Computed values

formula & space group & case & functional & remark & result & observed \\
\hline
chalcopyrite BeGeAs$_2$ & - & temperature: 300 & r2SCAN+rVV10 & - & lattice thermal conductivity in its best direction at 300 K by the Boltzmann equation in r2SCAN 47.56 W/(m K); mean lattice thermal conductivity with one isotope of each element at 300 K by the Boltzmann equation in r2SCAN 49.68 W/(m K); share of the heat-carrying phonons' scattering that is by four-phonon collisions at 300 K by the Boltzmann equation in r2SCAN 6.0 %; free path beyond which half of the heat is carried at 300 K by the Boltzmann equation in r2SCAN 386.9 nm; lattice thermal conductivity along a at 300 K by the Boltzmann equation in r2SCAN 47.56 W/(m K); lattice thermal conductivity along b at 300 K by the Boltzmann equation in r2SCAN 47.56 W/(m K) & - \\
(110) TlCdAsSe$_3$ surface & Pmn2$_1$, orthorhombic & - & r2SCAN+rVV10 & - & surface energy 0.35 J/m2 & - \\
Sc2O & P-3m1 & - & GGA-PBEsol & - & density 3.86 g/cm³; energy above competing phases 49 meV/atom; states at Fermi level 0.89 per eV per atom & - \\
BeAl2SiN4 & I-4 & temperature: 300, grain: 20, mass of: Be, mass: 27.0 & Boltzmann equation in r2SCAN, with Be's mass set to 27 & - & mean lattice thermal conductivity in grains of 20 nm at 300 K by the Boltzmann equation in r2SCAN, with one element's mass changed 16.90 W/(m K) & - \\
Ca$_3$Ta$_2$N$_4$ & P$\bar{3}$m1, trigonal & - & r²SCAN & - & volume 14.1 Å³/atom & - \\
Ga2PSe & P3m1 & - & r2SCAN+rVV10 & - & shear modulus 30 GPa; Young's modulus 74 GPa & - \\
DyNi4B & P6/mmm & - & r²SCAN & 4f moments left out & net magnetic moment 0.00 μB/atom & saturation moment per atom = 1.37 μB \\
Ra8Hg4Sn3Bi & Pm-3m & - & r²SCAN & - & formation energy -0.68 eV/atom & - \\
(001) CuZn$_2$Au$_3$Si$_2$Te$_8$ surface & P$\bar{4}$, tetragonal & - & r²SCAN & - & surface energy 0.33 J/m2 & - \\
C11b WSi$_2$ & - & - & r2SCAN+rVV10 & - & net magnetic moment 0.00 μB/atom & - \\
GaRhSe$_3$ & R3m, rhombohedral & - & r2SCAN+rVV10 & - & shear modulus 28 GPa; Young's modulus 71 GPa & - \\
Sr$_3$SnI$_2$ & Fddd, orthorhombic & - & r2SCAN+rVV10 & - & net magnetic moment 0.00 μB/atom & - \\
Pt$_2$S$_3$ & R$\bar{3}$m, rhombohedral & - & r2SCAN+rVV10, from the optical spectrum & - & plasma energy of the free electrons 2.74 eV & - \\
Ba$_5$Nb$_5$O$_{14}$ & P2/m, monoclinic & - & r²SCAN & - & density 6.63 g/cm³; energy above competing phases 67 meV/atom; cohesive energy 6.38 eV/atom; states at Fermi level 0.17 per eV per atom & - \\
Ir$_2$MoO$_6$ & P4$_2$/mnm, tetragonal & - & r2SCAN+U & - & density 9.74 g/cm³; energy above competing phases 13 meV/atom; states at Fermi level 0.15 per eV per atom & - \\
Pb$_3$BiNiNb$_3$O$_{13}$ & Cc, monoclinic & - & r²SCAN & - & largest atomic moment 1.64 μB & - \\